Computed values

We ran CCSD(T)//ωB97X-D3(BJ) on the gas-phase ion-pair formation e⁻ + CFI → CF⁺ + I⁻ + e⁻ (remark: not checked against measurements) and found that its thermodynamic threshold (T = 0 K) is 8.03 eV. When dissociative electron capture by gaseous TaI4 to give TaI3 + I⁻ is calculated with ωB97M-V//ωB97X-D3(BJ) (remark: not checked against measurements; a ground state's spin is unsure), the thermodynamic threshold (T = 0 K) is 0.04 eV. When the electron-attachment-induced fragmentation of vapor-phase MoF3Cl into MoF3⁻ and neutral Cl is calculated with CCSD(T)//ωB97X-D3(BJ) (remark: not checked against measurements; a ground state's spin is unsure), the thermodynamic threshold (T = 0 K) is 1.94 eV. We ran B2GP-PLYP-D3(BJ)//ωB97X-D3(BJ) on the gas-phase dissociative ionization e⁻ + Sn(CH2SiMe3)Cl3 → Sn(CH2SiMe3)Cl2⁺ + Cl + 2 e⁻ (remark: not checked against measurements) and found that its thermodynamic threshold (T = 0 K) is 11.03 eV. When the gas-phase dissociative ionization e⁻ + Hf(MeCp)Me(OMe) → Hf(MeCp)Me + OCH3⁺ (rearranged) + 2 e⁻ is calculated with ωB97M-V//ωB97X-D3(BJ) (remark: not checked against measurements; spin-contaminated), the thermodynamic threshold (T = 0 K) is 12.34 eV. When the reaction Ni(CO)3(PH3)(g) + e⁻ → Ni(CO)2(PH3)⁻(g) + CO⁺(g) + e⁻ is calculated with r2SCAN-D4//ωB97X-D3(BJ) (remark: not checked against measurements), the thermodynamic threshold (T = 0 K) is 14.44 eV. We ran r2SCAN-D4//ωB97X-D3(BJ) on the Ru(CO)(PH3)⁺ + CO + 2e⁻ channel in electron ionization of gas-phase Ru(CO)2(PH3) (remark: not checked against measurements) and found that its thermodynamic threshold (T = 0 K) is 8.76 eV. When the gas-phase dissociative electron attachment e⁻ + In(NHMe)3 → In(NHMe)2 + NHMe⁻ is calculated with B2GP-PLYP-D3(BJ)//ωB97X-D3(BJ) (remark: not checked against measurements), the thermodynamic threshold (T = 0 K) is 2.29 eV. We ran PBE0-D3(BJ)//ωB97X-D3(BJ) on the gas-phase reaction e + YCl3(OH2) → YCl2(OH2) + Cl⁺ + 2e (remark: not checked against measurements) and found that its thermodynamic threshold (T = 0 K) is 18.49 eV. When the electron-attachment-induced fragmentation of vapor-phase ReF2 into ReF⁻ and neutral F is calculated with B2GP-PLYP-D3(BJ)//ωB97X-D3(BJ) (remark: not checked against measurements), the thermodynamic threshold (T = 0 K) is 4.13 eV. We ran ωB97M-V//ωB97X-D3(BJ) on dissociative ionization of gas-phase RhH(CO)3 by electron impact to give Rh(CO)3⁺ + H + 2e⁻ (remark: not checked against measurements) and found that its thermodynamic threshold (T = 0 K) is 10.33 eV. We ran PBE0-D3(BJ)//ωB97X-D3(BJ) on the gas-phase dissociative ionization e⁻ + Zr(vinyl)(OMe)3 → Zr(OMe)3⁺ + C2H3 + 2 e⁻ (remark: not checked against measurements) and found that its thermodynamic threshold (T = 0 K) is 9.19 eV. When the gas-phase ion-pair formation e⁻ + [ZnBr2]2 → ZnBr2⁺ + ZnBr2⁻ + e⁻ is calculated with r2SCAN-D4//ωB97X-D3(BJ) (remark: not checked against measurements), the thermodynamic threshold (T = 0 K) is 9.99 eV. We ran CCSD(T)//ωB97X-D3(BJ) on the gas-phase ion-pair formation e⁻ + HfCl4(NH3) → HfCl3(NH3)⁺ + Cl⁻ + e⁻ (remark: not checked against measurements) and found that its thermodynamic threshold (T = 0 K) is 7.52 eV. We ran B2GP-PLYP-D3(BJ)//ωB97X-D3(BJ) on the gas-phase ion-pair formation e⁻ + ZnHEt → ZnEt⁺ + H⁻ + e⁻ (remark: not checked against measurements) and found that its thermodynamic threshold (T = 0 K) is 9.63 eV. When the gas-phase dissociative ionization e⁻ + NHtBu → NtBu + H⁺ + 2 e⁻ (parent molecule: tert-butylaminyl radical) is calculated with CCSD(T)//ωB97X-D3(BJ) (remark: not checked against measurements), the thermodynamic threshold (T = 0 K) is 17.24 eV. We ran B2GP-PLYP-D3(BJ)//ωB97X-D3(BJ) on the gas-phase ion-pair formation e⁻ + MgH(NHMe) → MgH⁻ + NHMe⁺ (rearranged) + e⁻ (remark: not checked against measurements) and found that its thermodynamic threshold (T = 0 K) is 8.44 eV. We ran B2GP-PLYP-D3(BJ)//ωB97X-D3(BJ) on the gas-phase dissociative ionization e⁻ + Ir(MeCp)(CO)2 → Ir(MeCp)(CO)⁺ + CO + 2 e⁻ (remark: not checked against measurements) and found that its thermodynamic threshold (T = 0 K) is 9.91 eV. We ran PBE0-D3(BJ)//ωB97X-D3(BJ) on the gas-phase ion-pair formation e⁻ + BMe2(OMe) → BMe(OMe)⁺ + CH3⁻ + e⁻ (remark: not checked against measurements) and found that its thermodynamic threshold (T = 0 K) is 10.11 eV. We ran ωB97M-V//ωB97X-D3(BJ) on the gas-phase reaction e + AlHI → AlI + H⁺ + 2e (remark: not checked against measurements) and found that its thermodynamic threshold (T = 0 K) is 14.87 eV. When the gas-phase dissociative ionization e⁻ + AlPhCl2 → AlCl2 + Ph⁺ + 2 e⁻ is calculated with PBE0-D3(BJ)//ωB97X-D3(BJ) (remark: not checked against measurements), the thermodynamic threshold (T = 0 K) is 12.11 eV. We ran r2SCAN-D4//ωB97X-D3(BJ) on the gas-phase dissociative electron attachment e⁻ + GeH(OMe)2 → GeH(OMe)⁻ + OCH3 (remark: not checked against measurements) and found that its thermodynamic threshold (T = 0 K) is 1.38 eV. When the RuH(CO)2⁺ + CO + 2e⁻ channel in electron ionization of gas-phase RuH(CO)3 is calculated with CCSD(T)//ωB97X-D3(BJ) (remark: not checked against measurements), the thermodynamic threshold (T = 0 K) is 8.89 eV. We ran r2SCAN-D4//ωB97X-D3(BJ) on the reaction CF3CF2CHF2(g) + e⁻ → CHF2CF2⁻(g) + CF3(g) (parent molecule: 1,1,1,2,2,3,3-heptafluoropropane) (remark: not checked against measurements) and found that its thermodynamic threshold (T = 0 K) is 2.26 eV. When the gas-phase dissociative electron attachment e⁻ + HfCpBr2 → HfBr2 + Cp⁻ is calculated with r2SCAN-D4//ωB97X-D3(BJ) (remark: not checked against measurements), the thermodynamic threshold (T = 0 K) is 3.03 eV. When the gas-phase dissociative electron attachment e⁻ + Ru(PH3) → Ru⁻ + PH3 is calculated with r2SCAN-D4//ωB97X-D3(BJ) (remark: not checked against measurements; a species has a lower, rearranged form; an atom's spin-orbit lowering may be too small), the thermodynamic threshold (T = 0 K) is 0.28 eV. When the gas-phase dissociative ionization e⁻ + BH(CO) → BH + CO⁺ + 2 e⁻ is calculated with r2SCAN-D4//ωB97X-D3(BJ) (remark: not checked against measurements), the thermodynamic threshold (T = 0 K) is 16.67 eV. We ran B2GP-PLYP-D3(BJ)//ωB97X-D3(BJ) on the gas-phase dissociative ionization e⁻ + ZrEtCl2 → ZrCl2⁺ + C2H5 + 2 e⁻ (remark: not checked against measurements) and found that its thermodynamic threshold (T = 0 K) is 10.22 eV. When the gas-phase ion-pair formation e⁻ + GaMeEt → GaMe⁺ + C2H5⁻ + e⁻ is calculated with ωB97M-V//ωB97X-D3(BJ) (remark: not checked against measurements), the thermodynamic threshold (T = 0 K) is 9.21 eV. We ran ωB97M-V//ωB97X-D3(BJ) on dissociative electron attachment to gas-phase InH3(NH3) giving InH2(NH3)⁻ (a weakly bound complex of fragments) + H (remark: not checked against measurements) and found that its thermodynamic threshold (T = 0 K) is 2.17 eV. When the gas-phase ion-pair formation e⁻ + BMeEt → BMe⁺ + C2H5⁻ + e⁻ is calculated with PBE0-D3(BJ)//ωB97X-D3(BJ) (remark: not checked against measurements), the thermodynamic threshold (T = 0 K) is 12.19 eV. When the gas-phase ion-pair formation e⁻ + TiMe → Ti⁺ + CH3⁻ + e⁻ is calculated with CCSD(T)//ωB97X-D3(BJ) (remark: not checked against measurements), the thermodynamic threshold (T = 0 K) is 9.02 eV.